First-principles data

Crystal  Symmetry  Case  lab value  Functional  Remark  Result
YHBrI  R3m, #160  -  -  LDA  -  calculated minimum vertical band gap 3.205 eV
SnPt4Se10  P-3m1  -  -  rVV10  -  bulk modulus B0 49 GPa
ScCrAs2 (11-20) surface  R-3m, #166  thickness t = 7.5 Å  -  PBEsol  -  DOS within ~0.2 eV of EF 0.598 states/eV per atom; spin polarization near EF 42.78 %; largest local spin magnetic moment μ_spin 2.885 μ_B
MnAu2  Pnma, #62  -  MnAu2 (tetragonal, I4/mmm): ordered moment = 3.04 μB (for Mn, 290 K)  HISS  -  DOS within ~0.4 eV of EF 0.273 states/eV per atom; largest local spin magnetic moment μ_spin 4.568 μ_B
MgPd5Ga  P4/mmm  neutral Mg-on-Pd antisite (12-fold site), 28-atom cell, from the pure elements  -  PBEsol  -  formation enthalpy -1.34 eV
NiPd2Tl  P4/mmm, #123  -  -  SOGGA  -  net spin moment 0.14 μB/atom
YPd2Si2  -  film, in (100) orientation,, film thickness ~8 Å  -  PBEsol  -  lattice parameter along the a axis 4.094 angstrom; b 9.916 angstrom; average nearest-neighbor distance ⟨dNN⟩ 2.499 angstrom; out-of-plane distance between the outermost atoms 6.408 angstrom
AlIn4As2Sb3  Cm, #8  -  -  r2SCAN  -  excess enthalpy over a mechanical mixture of Cm In5As2Sb3 and Cm Al5As2Sb3 3.757 meV atom⁻¹
B2 PdAl  -  germanium incorporated on the palladium sublattice (Ge_Pd), substitution level 1/16  -  SOGGA11  doubtful  energy of substitution 2.21 eV
TaTi2SnSe8  P3m1, #156  bismuth incorporated on the titanium sublattice (Bi_Ti) (site 2 of 2), with 25% bismuth  -  OFR2  -  DOS within ~0.4 eV of EF 0.386 states/eV per atom
La3Fe2N3P2  I4/mmm, #139  -  -  PET-OMat-S (machine-learned potential)  -  volume per atom 15.4 A^3/atom
MoPt6Ni5 (001) surface  Immm, #71  thickness t = 5.7 Å  -  PBEsol  -  calculated band gap Eg 0.00 eV
In3Ga5P7As  Pmm2, #25  zinc incorporated on the gallium sublattice (Zn_Ga) (site 4 of 5), substitution level 1/10  -  MACE-MPA-0 (machine-learned potential)  -  energy of substitution 0.28 eV
HgZn3S3Te (11-20) surface  P3m1, #156  thickness t = 8.0 Å  -  HSE06  -  calculated band gap Eg 2.23 eV
CsNaSb  I4/mmm, #139  -  -  PBEsol  -  calculated band gap Eg 0.00 eV
GeRhTe3  R-3, #148  two-dimensional (2D) nanosheet, 3 monolayers  -  HSE06+D3  -  calculated band gap Eg 0.90 eV
Fr4AuCl3  Cmmm, #65  -  -  rVV10  -  calculated widest band gap in the vicinity of the Fermi level 2.835 eV; calculated gap between the highest occupied and lowest unoccupied levels 2.835 eV
Cs2CdI4  P21/m, #11  -  -  DD-RSH-CAM  -  calculated widest band gap in the vicinity of the Fermi level 5.506 eV; calculated gap between the highest occupied and lowest unoccupied levels 5.506 eV
Ag3AuIn8  P422, #89  -  -  PET-OMat-S (machine-learned potential)  -  E_form -0.07 eV atom⁻¹
NaVF4 (001) surface  P21/c, #14  thickness t = 3.7 Å  -  HISS  -  conduction band minimum below the vacuum level 1.85 eV
Hf4N3  R3m  Nb substituting for Hf (site 2 of 4), 1 in 16  -  PET-OMat-S (machine-learned potential)  -  energy of substitution 0.76 eV
AgZn2AlS4  I-42m, #121  gallium incorporated on the zinc sublattice (Ga_Zn), substitution level 1/8  -  r2SCAN+rVV10  -  energy of substitution 1.72 eV
PbO2  Pnma, #62  platinum incorporated on the lead sublattice (Pt_Pb), substitution level 1/8  -  vdW-DF3-opt1  doubtful: it includes the strain energy of another functional's geometry  energy of substitution 0.64 eV
AsSBr  P21/m, #11  germanium incorporated on the arsenic sublattice (Ge_As), substitution level 1/8  undoped AsSBr (phase not stated): optical gap = 2.67 eV (absorption edge)  HSE06+D3(BJ)  doubtful: a missing or small moment may come from starting with too little spin, or none  calculated widest band gap in the vicinity of the Fermi level 1.403 eV; calculated gap between the highest occupied and lowest unoccupied levels 0.000 eV